Simulation summary

* (10-17)-oriented rhombohedral Sc4As3 surface [R-3m]: r²SCAN+rVV10 vacuum work function 3.95 eV
* (213)-oriented tetragonal FePt2Cu surface [I4/mmm]: DFT-r2SCAN vacuum work function 4.76 eV